First-principles data

## amorphous InGaZnO4 of low density (5.53 g/cm³), In atom (bonded to 5 O; to 6 O without the defect; 2.44 Å from the defect) at an O vacancy holding two H (charge +2; as one H on metal and a hydroxyl; the missing O was bonded to 3 In and 1 Ga; nearest metals Ga at 1.9 Å, In at 2.3 Å, In at 2.4 Å, In at 2.6 Å and In at 3.5 Å)
HSE06 on r2SCAN geometries results
remark: such values missed their lab check, which had only other elements; a learned potential made the glass; includes a lasting rearrangement of the glass
indium-115 quadrupolar coupling C_Q: -238 MHz